First-principles data

## La₂Ir₇ (R3̄m)
DFT-r2SCAN results
ρ_calc: 16.39 g/cm^3
E_compound − E_competing phases: 20 meV/atom
atomisation energy per atom: 6.92 eV/atom
total density of states (TDOS) at E_F: 0.88 per eV per atom

## KBiO₂ (C2/c)
DFT-r2SCAN results
ρ_calc: 6.09 g/cm^3
E_compound − E_competing phases: -42 meV/atom
atomisation energy per atom: 3.70 eV/atom

## Rb₂AuAlC₆ (Pmm2)
DD-r2SCANH with spin-orbit coupling results
DD-r2SCANH minimum direct gap minus fundamental gap: 0.00 eV

## Ag₂AcBS₄ (I4̄2m)
DFT-r2SCAN results
total magnetic moment per atom: 0.00 μB/atom